First-principles data

r2SCAN on r2SCAN+rVV10 geometries gives a Si atom (in C4H11O3Si; bonded to 3 O, and to O of the surface) of the adsorbed product of the step O-Si(OEt)3* + H2O → O-Si(OH)(OEt)2* + EtOH (earlier: Si(OEt)4 binds at O-H and loses OEt as EtOH) on hydroxylated α-cristobalite SiO2(101) (single silanols, 4.9 OH/nm²) (coverage 0.61 per nm²) (remark: the product may have lower forms) an initial-state Bader charge of Si (no core hole) of 3.21 e, a Bader charge on Si in the core-hole state, including the charge of the hole of 3.45 e and a Bader electron gain ΔN of the adsorbate in response to core ionization (overestimates the transferred charge) of 0.22.